crystal & space group & case & theory & result \\
\hline
Ta$_{2}$I & C2/m, #12 & - & LDA & density of states within about 0.2 eV of the Fermi level 0.922 states/eV per atom; mean Fermi velocity 3.538 10⁵ m/s \\
B$_{4}$N$_{3}$As & Imm2, #44 & - & PBE+D3 & density of states within about 0.2 eV of the Fermi level 0.050 states/eV per atom \\
BiRuSc$_{2}$O$_{6}$ & R3, #146 & - & PBEsol & density of states within about 0.2 eV of the Fermi level 0.457 states/eV per atom; spin polarisation near the Fermi level -95.15 %; largest spin moment on one atom 0.760 μB \\
ZrCaGe$_{2}$Si$_{2}$ & Imm2, #44 & - & PBE & density of states within about 0.2 eV of the Fermi level 0.438 states/eV per atom \\
RhAl$_{3}$N & Pm$\bar{3}$m, #221 & same cell size and shape as Fe$_{3}$RhN & r2SCAN & density of states within about 0.2 eV of the Fermi level 0.253 states/eV per atom \\
CdGeAs$_{2}$ (cadmium germanium arsenide) & P3m1, #156 & pressurized to 2 GPa & r2SCAN & density of states within about 0.2 eV of the Fermi level 0.331 states/eV per atom; mean Fermi velocity 3.711 10⁵ m/s \\
Sn$_{2}$Ge$_{3}$ & Cm, #8 & biaxial ε$_{∥}$ = +2.25%, (001) plane & LDA & density of states within about 0.2 eV of the Fermi level 0.079 states/eV per atom \\
ZrMoN2 & P-6m2 & at 7.5 GPa & PBE & density of states within about 0.2 eV of the Fermi level 0.545 states/eV per atom \\